Simulation summary

Q: What does GGA-PBEsol give for Sc3CoGa3Ge2 (space group P-62m) (-1.5% uniaxial strain along [1-100])?
A: The cell volume per atom is 16.2 Å³ per atom.

Q: What does HSE06 hybrid DFT give for CrAl4 (space group I4/m) (ferromagnetic (110) planes stacked antiferromagnetically) (remark: doubtful: it includes the strain energy of another functional's geometry)?
A: The energy relative to the FM-initialized state is -317.1 meV per Cr atom.